DFT results

Formula & Space group & Case & Theory & Remark & Result \\
\hline
AlMe3 adsorbed on amorphous SiO2 with 4.1 F per nm² & - & molecular adsorption, coverage 0.69 nm⁻² & HSE06-D3//r2SCAN+rVV10 & not checked against measurements; one small patch, and a learned potential made the glass; the surface is metastable, as it has a lower form; at best metastable, as a reacted form is lower in r2SCAN+rVV10 & adsorption energy relative to ½ Al2Me6 -0.10 eV \\
gas-phase ligand-exchange reaction RhCl(CO)$_{2}$ + SiH(CH$_{3}$)$_{3}$ → RhH(CO)$_{2}$ + SiCl(CH$_{3}$)$_{3}$ & - & - & ωB97X-D3(BJ) & - & length of the reacting Rh–Cl bond in the first reactant 2.24 Å; Mayer bond order of the reacting Rh-Cl bond in the first reactant 0.84; atomic charge of Rh in the first reactant from Hirshfeld population analysis 0.27 e; bond distance d(Si–H) (reactant 2, reacting bond) 1.49 Å; MBO(Si–H) for the reacting bond in the second reactant 0.94; Hirshfeld atomic charge q(Si) in the second reactant 0.36 e \\
antipolar orthorhombic Pbca Hf$_{0.5}$Zr$_{0.5}$O$_{2}$ with cation fractions of 12.5% indium and 12.5% niobium & - & zero stress, one Hf$_{12}$Zr$_{12}$In$_{4}$Nb$_{4}$O$_{64}$ special quasirandom structure (SQS) & LDA & not checked against measurements & shortest lattice parameter of the pseudocubic cell 4.957 Å; intermediate-length cell edge in the pseudocubic setting 5.015 Å; longest pseudocubic lattice parameter 5.184 Å \\
the gas-phase dissociative ionization e⁻ + Te(OH)(OEt) → Te(OEt) + OH⁺ + 2 e⁻ & - & - & r2SCAN-D4//ωB97X-D3(BJ) & not checked against measurements & thermodynamic threshold energy at 0 K 15.76 eV \\
RuAl (110) surface, bare before adsorption, with 4.0 × 10¹⁴ O atoms/cm² adsorbed & - & A = 1.00 nm² per surface cell & r2SCAN+rVV10 & from a provisional projection; r2SCAN+rVV10's magnetism here may be an artefact; this coverage is unstable against its neighbours, or a lower structure was missed & back-bond strength as mean ICOHP before modification, Al–Ru bonds that stay intact at surface Al bonding to 1 added O -1.89 eV; post-modification mean ICOHP of surviving back bonds to Ru at surface Al bonded to 1 added O -1.66 eV \\
Al(CH$_{3}$)$_{3}$* dissociation into Al(CH$_{3}$)$_{2}$* and CH$_{3}$* on the Al/Sc-terminated Al$_{3}$Sc(111) surface & - & - & rev-vdW-DF2 & this method missed its lab check & forward barrier E$_{a}$,fwd, referenced to the adsorbed reactant 0.21 eV; transition-state energy referenced to the vapor-phase reactant -0.86 eV \\
charge-compensated Fe-doped tetragonal HfO$_{2}$ (P42/nmc) with Fe on 18.8% of cation sites and vacancies on 4.69% of O sites & - & zero stress, one Hf$_{26}$Fe$_{6}$O$_{61}$ special quasirandom structure (SQS) & GGA-PBEsol & not checked against measurements; the tetragonal cell is distorted, and is tetragonal only on average; the gap is narrow, which makes responses unsure & mean high-frequency relative permittivity 5.62 \\
Be-alloyed rock-salt MgO containing 2 Be in place of Mg per 16 formula units & - & (001)-oriented film, +2% biaxial epitaxial strain, one SQS supercell, P1 symmetry, a$_{pc}$ ≤ b$_{pc}$ & GGA-PBEsol & not checked against measurements & cell parameter a 4.268 Å; length of lattice vector b 4.283 Å; c lattice parameter 4.132 Å; cell volume per formula unit 18.88 Å^3; largest departure of a unit-cell angle from 90° 0.6 deg \\
splitting of adsorbed TiBr$_{4}$ into adsorbed TiBr$_{3}$ and one bromine adatom on the silicon-terminated (210) face of TiSi (axis lengths b < c < a) & - & - & RPBE//rev-vdW-DF2 & - & forward barrier E$_{a}$,fwd, referenced to the adsorbed reactant 0.00 eV; transition-state energy referenced to the vapor-phase reactant -0.67 eV \\
O$_{2}$ on a GaN(0001) slab with OH on three out of four top Ga atoms and H$_{2}$O on the others & - & molecular adsorption, coverage 0.95 nm⁻² & ωB97M-V//r2SCAN+rVV10 & not checked against measurements; the slab has an unscreened polarization field; the surface is metastable, as it has a lower form & E$_{ads}$ (negative for stable adsorption) -0.11 eV \\
cubic boron monoarsenide & F$\bar{4}$3m, No. 216 & interstitial phosphorus atom, 1×10²⁰ cm⁻³ of defects in the -1 charge state, neglecting phonon-carrier scattering & HSE06 (partly with r2SCAN force constants) + T-matrix and Boltzmann transport & the same calculation in r2SCAN missed its lab check on dopants that give free carriers; from a small supercell, whose images affect the defect strongly & loss of lattice thermal conductivity (LTC) at 300 K 92 %; increase in inverse thermal conductivity at 300 K 6.7 m K/kW \\
the reaction HCOO* → CO2* + H* on Ru(0001) & - & - & optB88-vdW//rev-vdW-DF2 & not checked against measurements & energy of reaction with all species adsorbed separately 0.33 eV \\
[CrF$_{3}$(H$_{2}$O)$_{3}$] dissolved in water & - & spin-3/2 octahedral complex & ωB97M-V/SMD//B3LYP-D4 with no outer waters & a structure keeps a stray imaginary mode & lowest Cr–F WBI 0.46; largest Cr–F Wiberg bond order 0.51; minimum chromium–water Wiberg bond index 0.26; highest Wiberg bond index (WBI) between Cr and a coordinated water molecule 0.30 \\
a-SiOCN (11 at.% H, Si$_{40}$O$_{40}$N$_{18}$C$_{10}$H$_{14}$ supercell) & - & one H2 molecule, energetically preferred site in one glass model, centered 2.45 Å from the nearest atom of the unperturbed network, closest approach H–H at 2.42 Å, guest at rest & r2SCAN+rVV10 & the glass is a bond-switching model & highest harmonic vibrational wavenumber of the guest in the rigid glass 4340 1/cm; harmonic wavenumber ν̃ of the 2nd highest guest mode in a rigid glass matrix 300 1/cm; 3rd highest guest harmonic frequency in the frozen-host approximation 210 1/cm; 4th highest harmonic vibrational wavenumber of the guest in the rigid glass 190 1/cm \\
dissociative electron ionisation of an isolated MoO$_{2}$Cl$_{2}$(AsH$_{3}$) molecule into MoO$_{2}$Cl(AsH$_{3}$)⁺, atomic chlorine and 2 outgoing electrons & - & - & r2SCAN-D4//ωB97X-D3(BJ) & not checked against measurements & thermodynamic threshold energy at 0 K 11.02 eV \\
unsaturated bond on a Ga atom bonded to three N atoms, close to the interface of SiO$_{2}$ on the polar faces of GaN & - & 0.7 Å into the GaN from interface 1, the Ga face, (0001), of GaN against SiO2, total charge 0, reaction: among the atoms of Ga• + HCl, a step that breaks O-H and forms Ga-Cl & HSE & one path at one site in one model; a more direct path may be much lower; an end point may not be fully relaxed; not checked against measurements & E$_{TS}$ relative to neutral DB + HCl(g) 0.86 eV \\
B in place of one Si atom 2.7 Å below the Si-terminated hexagonal MoSi2(10-11) surface & - & - & r2SCAN+rVV10 on rescaled rev-vdW-DF2 geometries & the same calculation in rev-vdW-DF2 missed its lab check on pure metals & substitutional incorporation energy (B source: gaseous BH$_{3}$ minus 3/2 H$_{2}$, Si sink: crystalline Si) 0.50 eV; impurity segregation energy, E(this site) − E(same site type 4.5 Å deep) 0.00 eV \\
gas-phase ion-pair formation e⁻ + C3H6 → allyl⁺ + H⁻ + e⁻ & - & parent molecule: propene, allyl: allyl radical & ωB97M-V//ωB97X-D3(BJ) & not checked against measurements & thermodynamic threshold energy at 0 K 10.95 eV \\
gaseous HfCl2(OMe)2 & - & name: dichlorodimethoxohafnium & ωB97M-V without VV10//ωB97X-D3(BJ) & - & molecular dipole moment 3.94 D \\
gas-phase dissociative electron attachment e⁻ + Fe(C4H6)(CO)2 → Fe(CO)2⁻ + 1,3-C4H6 & - & ligand: butadiene & ωB97M-V//ωB97X-D3(BJ) & not checked against measurements; a ground state's spin is unsure; spin-contaminated & thermodynamic threshold energy at 0 K 1.07 eV \\
sapphire (aluminium oxide) & - & hydrogen–vacancy complex (H$_{i}$–V$_{O}$), lowest-energy structure taken separately for each charge & HSE & not checked against measurements & (-1/-3) charge transition level above the VBM at -1.5% hydrostatic volume change 7.938 eV; (-1/-3) charge transition level above the VBM at +1.5% hydrostatic volume change 7.663 eV; CTL (-1/-3) referenced to the valence band edge, +2% in-plane biaxial strain on (001) 7.385 eV; thermodynamic transition level (-1/-3) relative to the valence band maximum, uniaxial stress along [100] giving -1% strain, energetically preferred orientation 7.791 eV; thermodynamic transition level (-1/-3) relative to the valence band maximum, uniaxial stress along [100] giving +1% strain, energetically preferred orientation 7.688 eV \\
pristine Mo(110) against a β-Si$_{3}$N$_{4}$(0001) surface carrying 6.0 OH and 6.0 NH groups per nm² & - & initial uptake of MoF6 with no inhibitor, at 10 Pa precursor & transition-state theory on r2SCAN+rVV10 (no better than guessing on published processes) & this method missed its lab check on sticking probabilities; first steps on ideal surfaces, not a film's selectivity; the slab has a lower form; this approach missed its lab check on selectivity; uptake on Mo(110) may be too high & log₁₀(r(Mo(110))/r(hydroxylated Si$_{3}$N$_{4}$)), T = 250 °C 7.3; log₁₀(r(Mo(110))/r(hydroxylated Si$_{3}$N$_{4}$)), T = 400 °C 6.5; log₁₀(r(Mo(110))/r(hydroxylated Si$_{3}$N$_{4}$)), T = 550 °C 5.9 \\
carbon replacing one silicon atom in the topmost atomic plane of the cobalt/silicon-terminated (110) surface of CoSi$_{2}$ & - & relaxed C position: off-site & rev-vdW-DF2 & - & vertical position of C above the clean surface's outermost atoms 0.03 Å; Δr(C) relative to the lattice site 0.82 Å; shortest C–Co distance 1.83 Å; shortest C–Si distance 1.96 Å; net Bader charge of C -1.05 e; maximum displacement of the host atoms 1.06 Å \\
model Cu native oxide (Cu$_{2}$O(100), [μ-OH] = 5.6 nm⁻²) vs. a-SiO$_{2}$ ([OH] = 4.1 nm⁻²) & - & initial uptake of tricarbonyl(trimethylenemethane)ruthenium after the inhibitor acetylacetone (enol) (100 Pa; a layer with a one-molecule gap in each cell wherever it stays), at 10 Pa precursor & transition-state theory on rev-vdW-DF2//r2SCAN+rVV10 (no better than guessing on published processes) & this method missed its lab check on sticking probabilities; first steps on ideal surfaces, not a film's selectivity; one patch of a glass that a learned potential made; the limits are for a further step that takes 1 s or no time; the reference surface relaxed to a lower form; the slab has a lower form; this approach missed its lab check on selectivity; uptake on oxidised Cu is rough & lower limit of log10(uptake rate on oxidized Cu / uptake rate on SiO$_{2}$) at 150 °C -12.5; lower limit of log10(uptake rate on oxidized Cu / uptake rate on SiO$_{2}$) at 250 °C -11.0; lower limit of log10(uptake rate on oxidized Cu / uptake rate on SiO$_{2}$) at 350 °C -9.1; upper limit of log10 of the uptake rate on oxidized Cu over that on SiO$_{2}$ at 150 °C -7.3; upper limit of log10 of the uptake rate on oxidized Cu over that on SiO$_{2}$ at 250 °C -3.6; upper limit of log10 of the uptake rate on oxidized Cu over that on SiO$_{2}$ at 350 °C -0.8 \\